Simulation summary

| formula | symmetry | case | method | remark | result |
|---|---|---|---|---|---|
| radium cadmium phosphide (RaCd2P2) | P-3m1, #164 | tellurium on the phosphorus site (Te_P), substituted fraction x = 1/12 | MGGAC | - | theoretical largest energy gap near the Fermi level 1.414 eV; theoretical occupied-unoccupied gap 0.000 eV |
| LaIr2SnGe | P4/nmm | In substituting for Ge, 1 in 8 | DFT-PBEsol | - | N(E) within ~0.4 eV of EF 0.591 states/eV per atom |
| strontium yttrium copper sulfide (SrYCuS3) | Cmcm, #63 | neutral strontium on the yttrium site (Sr_Y), 36 atoms per supercell, pure elements as reference | r²SCAN+D3(BJ)-ATM | - | formation energy E_f 2.18 eV |
| Ba2HfS2Se2 | I4/mmm | (100) surface, 7.4 Å film | DFT (r2SCAN) | - | valence band maximum below the vacuum level 4.33 eV |
| ZnMgSiO4 | C2/m, #12 | - | DFT-PBEsol | - | theoretical largest energy gap near the Fermi level 3.227 eV; theoretical occupied-unoccupied gap 3.227 eV |
| intermetallic V2Al3 | P4_132, #213 | - | PET-OMat-S (machine-learned potential) | without LO-TO splitting | highest phonon wavenumber at q = 0 (without LO–TO splitting) 346 1/cm |
| 4Ha-TaSe2 | - | strontium on the tantalum site (Sr_Ta) (site 3 of 3), substituted fraction x = 1/16 | rVV10 | - | N(E) within ~0.4 eV of EF 0.659 states/eV per atom |
| Ga2Al10AsP7Sb4 | Cm | - | optPBE-vdW | - | ΔEf -0.42 eV per atom |